Q: What does DFT (r2SCAN) give for fluoralforsite (Ba5(PO4)3F)?
A: The n-type DOS effective mass is 0.52 m_0, the CB effective density of states at 300 K is 9.5e+18 cm⁻³, the CB1–CB2 separation is 0.62 eV, the effective mass of a hole (m*_h) is 11 m_0, the effective hole mass for density of states calculations is 12 m_0 and the effective density of states at the valence band edge at 300 K is 9.8e+20 cm⁻³.

Q: What does r2SCAN+rVV10 give for C22H10F6 (No. 14)?
A: The n-type DOS effective mass is 8.6 m_0, the CB effective density of states at 300 K is 6.4e+20 cm⁻³, the CB1–CB2 separation is 0.00 eV, the effective mass of a hole (m*_h) is 2.9 m_0, the effective hole mass for density of states calculations is 3.5 m_0 and the effective density of states at the valence band edge at 300 K is 1.7e+20 cm⁻³.

Q: What does DFT (r2SCAN) give for CeCrS3 (No. 62)?
A: The n-type DOS effective mass is 0.41 m_0, the CB effective density of states at 300 K is 6.6e+18 cm⁻³, the energy separation to the next conduction band of the same spin is 0.26 eV, the energy offset to the CBM of the other spin channel is 0.08 eV, the effective mass of a hole (m*_h) is 6.5 m_0 and the effective hole mass for density of states calculations is 5.9 m_0.

Task: estimate the DFT (r2SCAN) result for Pm5SmN6 (No. 12).
Answer: n-type DOS effective mass 0.40 m_0, CB effective density of states at 300 K 6.5e+18 cm⁻³, CB1–CB2 separation 1.33 eV, effective mass of a hole (m*_h) 0.47 m_0, effective hole mass for density of states calculations 1.2 m_0 and effective density of states at the valence band edge at 300 K 3.3e+19 cm⁻³

Task: estimate the DFT (r2SCAN) result for FrNaF2 (P4/nmm).
Answer: n-type DOS effective mass 0.39 m_0, CB effective density of states at 300 K 6.1e+18 cm⁻³, CB1–CB2 separation 1.05 eV, effective mass of a hole (m*_h) 1.9 m_0, effective hole mass for density of states calculations 7.1 m_0 and effective density of states at the valence band edge at 300 K 4.7e+20 cm⁻³

Task: estimate the r2SCAN+U result for Rb3Zn2NiF9 (No. 164).
Answer: n-type DOS effective mass 12 m_0, CB effective density of states at 300 K 1e+21 cm⁻³, energy separation to the next conduction band of the same spin 0.02 eV, effective mass of a hole (m*_h) 1.3 m_0, effective hole mass for density of states calculations 2.7 m_0 and effective density of states at the valence band edge at 300 K 1.1e+20 cm⁻³

Q: What does DFT (r2SCAN) give for Cs2Rb4Be2O5 (C2/m)?
A: The n-type DOS effective mass is 0.39 m_0, the CB effective density of states at 300 K is 6.2e+18 cm⁻³, the CB1–CB2 separation is 1.19 eV, the effective mass of a hole (m*_h) is 14 m_0, the effective hole mass for density of states calculations is 11 m_0 and the effective density of states at the valence band edge at 300 K is 9e+20 cm⁻³.

Q: What does r2SCAN+rVV10 give for RbLaGeSe4 (P21)?
A: The n-type DOS effective mass is 1.2 m_0, the CB effective density of states at 300 K is 3.3e+19 cm⁻³, the CB1–CB2 separation is 0.23 eV, the effective mass of a hole (m*_h) is 0.67 m_0, the effective hole mass for density of states calculations is 1.7 m_0 and the effective density of states at the valence band edge at 300 K is 5.4e+19 cm⁻³.

Task: estimate the DFT (r2SCAN) result for LiCa2C3H (No. 127).
Answer: n-type DOS effective mass 2.1 m_0, CB effective density of states at 300 K 7.7e+19 cm⁻³, CB1–CB2 separation 0.00 eV, effective mass of a hole (m*_h) 0.38 m_0, effective hole mass for density of states calculations 0.47 m_0 and effective density of states at the valence band edge at 300 K 8e+18 cm⁻³

Q: What does r2SCAN+U+rVV10 give for Tl2WOF5 (No. 107)?
A: The n-type DOS effective mass is 0.47 m_0, the CB effective density of states at 300 K is 8.1e+18 cm⁻³, the energy separation to the next conduction band of the same spin is 0.23 eV, the energy offset to the CBM of the other spin channel is 0.13 eV, the effective mass of a hole (m*_h) is 16 m_0 and the effective hole mass for density of states calculations is 12 m_0.

Q: What does r2SCAN+rVV10 give for Rb3OBr (No. 62)?
A: The n-type DOS effective mass is 0.37 m_0, the CB effective density of states at 300 K is 5.6e+18 cm⁻³, the CB1–CB2 separation is 0.63 eV, the effective mass of a hole (m*_h) is 10 m_0, the effective hole mass for density of states calculations is 16 m_0 and the effective density of states at the valence band edge at 300 K is 1.6e+21 cm⁻³.

Task: estimate the DFT (r2SCAN) result for LiDyRhSb (F-43m).
Answer: n-type DOS effective mass 1.4 m_0, CB effective density of states at 300 K 4.1e+19 cm⁻³, CB1–CB2 separation 0.79 eV, effective mass of a hole (m*_h) 0.32 m_0, effective hole mass for density of states calculations 1.9 m_0 and effective density of states at the valence band edge at 300 K 6.5e+19 cm⁻³

Q: What does DFT (r2SCAN) give for Ba2TmCu3O6 (No. 123)?
A: The n-type DOS effective mass is 2.4 m_0, the CB effective density of states at 300 K is 9.2e+19 cm⁻³, the energy separation to the next conduction band of the same spin is 0.00 eV, the effective mass of a hole (m*_h) is 3.1 m_0, the effective hole mass for density of states calculations is 9.1 m_0 and the effective density of states at the valence band edge at 300 K is 6.9e+20 cm⁻³.

Q: What does r2SCAN+rVV10 give for Sr2AgN (No. 160)?
A: The n-type DOS effective mass is 0.23 m_0, the CB effective density of states at 300 K is 2.7e+18 cm⁻³, the CB1–CB2 separation is 3.98 eV, the effective mass of a hole (m*_h) is 0.71 m_0, the effective hole mass for density of states calculations is 3.1 m_0 and the effective density of states at the valence band edge at 300 K is 1.4e+20 cm⁻³.

Task: estimate the r2SCAN+U+rVV10 result for In2CrTiF8 (No. 2).
Answer: n-type DOS effective mass 5.3 m_0, CB effective density of states at 300 K 3.1e+20 cm⁻³, energy separation to the next conduction band of the same spin 0.06 eV, effective mass of a hole (m*_h) 2.0 m_0, effective hole mass for density of states calculations 3.4 m_0 and effective density of states at the valence band edge at 300 K 1.5e+20 cm⁻³

Q: What does r2SCAN+rVV10 give for K4SmHo3Se8 (No. 166)?
A: The n-type DOS effective mass is 1.2 m_0, the CB effective density of states at 300 K is 3.2e+19 cm⁻³, the CB1–CB2 separation is 0.00 eV, the effective mass of a hole (m*_h) is 0.69 m_0, the effective hole mass for density of states calculations is 1.3 m_0 and the effective density of states at the valence band edge at 300 K is 3.9e+19 cm⁻³.